Computed values

crystal & space group & theory & result & experiment \\
\hline
manganese aluminum silicide (Mn$_{3}$Al$_{2}$Si$_{4}$) & Cmcm & DFT-r2SCAN & E$_{f}$ -0.26 eV per atom & - \\
ordered Hg$_{0.25}$Cd$_{0.75}$Se & Pmn2$_{1}$ & r2SCAN+rVV10 & V/N 28.6 A^3/atom & - \\
filled skutterudite CeFe4P12 & Im-3 & DFT-r2SCAN & bulk modulus 169 GPa & bulk modulus = 162 GPa (filled skutterudite, high-pressure X-ray diffraction) \\
calcium tin telluride (CaSn$_{4}$Te$_{5}$) & I4/mmm & r2SCAN+rVV10 & a-axis lattice thermal conductivity at 300 K (r2SCAN, phonon BTE) 1.84 W m-1 K-1; r2SCAN lattice thermal conductivity κ$_{L}$ in the b direction at 300 K from the phonon Boltzmann equation 1.84 W m-1 K-1; c-axis κ$_{lat}$ at 300 K from first-principles Boltzmann transport (r²SCAN) 0.82 W m-1 K-1; phonon mean free path at 50% cumulative lattice thermal conductivity at 300 K (BTE, r2SCAN) 3.2 nm; average lattice thermal conductivity κ$_{L}$ at 300 K without isotope scattering (Boltzmann transport equation, r2SCAN) 1.51 W m-1 K-1; proportion of heat-carrying phonon scattering due to four-phonon interactions in an r2SCAN BTE calculation at 300 K 28.9 % & - \\